First-principles data

1. CuHf (Pmma): PET-OMAD-S (machine-learned potential) (remark: doubtful) ΔHf -0.11 eV atom⁻¹